CaRh3O4 [Pm-3n], B replacing O, 1 of 16 replaced by HSE06 -> substitution energy 3.79 eV
Ti5Sn3 [P6_3/mcm], Fe replacing Sn, 1 of 12 replaced by PBEsol -> substitution energy 1.15 eV
Bi10Se3 [R-3m], Cl replacing Se (3-fold site), 1 of 12 replaced by LDA (remark: doubtful: it includes the strain energy of another functional's geometry) -> substitution energy -0.55 eV
delta-Sb2Te, Fe replacing Sb (site 2 of 3), 1 of 24 replaced by r2SCAN (remark: doubtful: it includes the strain energy of another functional's geometry) -> substitution energy 0.31 eV
NaCl-type CdSe, As replacing Se, 1 of 27 replaced by r2SCAN -> substitution energy 1.99 eV
Ca3Mg4Ge4 [C2/m], Sb replacing Ge (6-fold site), 1 of 12 replaced by optPBE-vdW (remark: doubtful: it includes the strain energy of another functional's geometry) -> substitution energy -0.03 eV
hexagonal CdTe, Be replacing Cd, 1 of 18 replaced by SevenNet-0 (machine-learned potential) -> substitution energy 0.43 eV
ScNi4Ga [F-43m], Co replacing Ni, 1 of 16 replaced by r²SCAN+rVV10 -> substitution energy 0.61 eV
InAlAsSb [R3m], Te replacing Sb (next to 1 Al and 3 In), 1 of 8 replaced by PBEsol+D3(BJ) (remark: doubtful: it includes the strain energy of another functional's geometry) -> substitution energy 0.03 eV
MgSc2Ru4Al [P4/mmm], Si replacing Al, 1 of 4 replaced by r²SCAN+SOC (remark: doubtful: it includes the strain energy of another functional's geometry) -> substitution energy -0.44 eV
Ba3ScZr2O9 [P-3m1], K replacing Ba (site 2 of 2), 1 of 6 replaced by PBEsol -> substitution energy 4.52 eV
Cu3BiS4 [Pmn2_1], Sn replacing Bi, 1 of 4 replaced by HSE06 (remark: doubtful: it includes the strain energy of another functional's geometry) -> substitution energy -1.48 eV
CsCl-type FeSi, As replacing Si, 1 of 16 replaced by AM05 (remark: doubtful: it includes the strain energy of another functional's geometry) -> substitution energy 2.18 eV
cubic Nb3Sn, Ni replacing Sn, 1 of 8 replaced by PBEsol -> substitution energy 1.17 eV
Fr2Pd3Te4 [Fmmm], Ba replacing Fr, 1 of 8 replaced by r2SCAN -> substitution energy -0.35 eV
anatase (TiO2), Pd replacing Ti, 1 of 10 replaced by r2SCAN -> substitution energy 9.63 eV
LaAuZn2Ge [I4mm], Ni replacing Au, 1 of 5 replaced by HSE06 -> substitution energy 0.60 eV
Ba3ScTi2O9 [P-3m1], Sn replacing Ti, 1 of 4 replaced by PET-OMat-S (machine-learned potential) -> substitution energy 4.47 eV
Mg5In [C2/m], Zn replacing Mg (site 3 of 3), 1 of 45 replaced by r2SCAN -> substitution energy 0.13 eV
MAX-phase V2GaC, Bi replacing Ga, 1 of 8 replaced by r2SCAN -> substitution energy 2.11 eV
ScAlO3 perovskite, P replacing Al, 1 of 8 replaced by r2SCAN -> substitution energy 7.53 eV
KNaTl2Br4 [P2/m], Pb replacing Tl (site 1 of 2), 1 of 8 replaced by HSE06 (remark: doubtful: it includes the strain energy of another functional's geometry) -> substitution energy 1.64 eV
RhSn2 [I4/mcm], Pd replacing Rh, 1 of 8 replaced by r²SCAN+SOC -> substitution energy 0.21 eV
K3CrO8 [I-42m], Rb replacing K (12-fold site), 1 of 6 replaced by HSE06 -> substitution energy 0.13 eV
CoPt2 [P-62m], Cu substituting for Pt (12-fold site), 1 in 18 by PBEsol -> substitution energy 0.15 eV
BaSi4O9 [P-6c2], W replacing Si (4-fold site), 1 of 8 replaced by PBEsol -> substitution energy 5.38 eV
tetragonal CuRh2O4, Cl replacing O, 1 of 16 replaced by BEEF-vdW (remark: doubtful: it includes the strain energy of another functional's geometry) -> substitution energy 1.30 eV
L10 NiPt, Ru replacing Ni, 1 of 16 replaced by MACE-MPA-0 (machine-learned potential) -> substitution energy 0.42 eV
Mg4LaZn8 [C2/m], Mn replacing Mg, 1 of 8 replaced by PET-OMat-S (machine-learned potential) -> substitution energy 0.65 eV
Hf3Pd4Bi2Sb2 [Fmm2], vanadium replacing Hf (site 2 of 2), 1 of 9 replaced by MACE-MPA-0 (machine-learned potential) -> substitution energy 1.87 eV
MgGeN2 [I-42d], S substituting for N, 1 in 20 by HSE06 (remark: doubtful: it includes the strain energy of another functional's geometry) -> substitution energy 2.77 eV
lenaite (AgFeS2), Pb replacing Ag, 1 of 16 replaced by r2SCAN -> substitution energy 0.00 eV